Simulation summary

r²SCAN+rVV10 gives La5SiTe4 (I4/m) a B0 of 59 GPa.
r2SCAN meta-GGA predicts that SrAl3Si (I4mm) has a B0 of 61 GPa.
r²SCAN+rVV10 gives C8H12O8Si (P-421c) a B0 of 12 GPa.
r2SCAN meta-GGA gives Ta5Nb4V (P4/mmm) a B0 of 180 GPa.